Simulation summary

With PW91, we obtain for Bi_Zn (6-fold site) in hexagonal O8 Sn3 Zn2 (#186) (1 in 4) (remark: doubtful: it includes the strain energy of another functional's geometry) a substitutional energy of 1.34 eV. Calculations on Ge_Si (next to 2 Co, 2 Ni and 6 Si) in orthorhombic Co1 Ni3 Si8 (#65) (12.5% Ge) with GGA-PBEsol yield a mean density of states in a window of roughly ±0.4 eV centred on EF of 0.219 states/eV per atom. With GGA-PBEsol, we obtain for a tetragonal Ca1 Pd2 Si2(100) slab (#139) (8.3 Å film) a WF of 4.18 eV. Calculations on V_S⁰ (site 7 of 7) in monoclinic Nb2 S7 Se1 W2 (#6) (24-atom cell) with DFT-LDA (remark: doubtful) yield a mean density of states in a window of roughly ±0.4 eV centred on EF of 0.489 states/eV per atom. Calculations on trigonal Cd1 Mg1 O4 Zn2 (#156) with GGA-PBEsol yield a frequency of the lowest Γ-point optical mode (negative values denote imaginary frequencies) of 45.85 1/cm. Calculations on a neutral Nb vacancy in Na2TaNbO6 (R3) (40-atom cell) with GGA-PBE yield a total spin moment per cell of 5 μ_B and a largest on-site spin moment of 0.710 μ_B. Calculations on Si_Al (site 1 of 3) in rhombohedral ordered In0.5Al1.5O3 (#146) (1 in 12) with GGA-PBEsol yield an a-axis length of 4.966 Å, a lattice parameter c of 13.34 Å, a mean dopant-site bond length (CN = 6) of 1.816 Å and a per-atom volume change ΔV/V0 of 0.275 %. Calculations on the (010) surface of Ga4PAs3 (Cm) (4.0 Å film) with GGA-PBE yield an electron affinity (EA) of 3.69 eV. Calculations on eta-AuSn4 (#68) with GGA-PBEsol yield a mean density of states in a window of roughly ±0.2 eV centred on EF of 0.419 states/eV per atom. With GGA-PBEsol, we obtain for a NiAs-type CrSb(11-20) slab (6.0 Å film) a mean density of states in a window of roughly ±0.4 eV centred on EF of 0.659 states/eV per atom, a spin polarisation in the vicinity of the Fermi level of 20.11 % and a largest on-site spin moment of 3.575 μ_B. With PET-OMat-S+D3(BJ) (machine-learned potential), we obtain for cubic ordered K2Se0.75S0.25 (#221) a bulk modulus K of 17 GPa. In experiments on bulk AlP (zincblende, F-43m), the band gap is 2.45 eV (298 K, indirect). With PBE0@PBE, we obtain for a wurtzite AlP(10-10) slab (#186) (16.8 Å film) a calculated band gap Eg of 3.23 eV.